[r2SCAN] the Σ93 (825)[11-2] symmetric tilt grain boundary in fcc Cu: minimum Cu–Cu separation = 2.30 Å